Computed values

## NiNb2O4(SO3)2 in P-1
r2SCAN+U results
computed Eg^dir: 3.13 eV

## MgBeSi2As4 in I-4
DFT-HSE06 results
computed Eg^dir: 1.78 eV
computed band gap in the presence of spin-orbit coupling: 1.68 eV
ρ: 3.82 g/cm^3
decomposition energy (negative if stable): 49 meV/atom

## AuGeAs in C2
DFT-HSE06 results
computed Eg^dir: 0.83 eV

## Be2PbSiP4 in I-4
DFT-HSE06 results
computed Eg^dir: 1.39 eV

## ZnB4O7 in Cmcm
DFT-HSE06 results
computed Eg^dir: 7.92 eV

## hexagonal GeO2
DFT-HSE06 results
computed Eg^dir: 5.58 eV
ρ: 4.11 g/cm^3
decomposition energy (negative if stable): 11 meV/atom
expt.: band gap = 6.6 eV (hexagonal, quartz type), density = 4.228 g/cm³ (hexagonal, α-quartz type)

## Li5ScO4 in Pbca
DFT-HSE06 results
computed Eg^dir: 6.26 eV

## Ga2Si2O7 in C2/c
DFT-HSE06 results
computed Eg^dir: 6.06 eV
computed band gap in the presence of spin-orbit coupling: 6.06 eV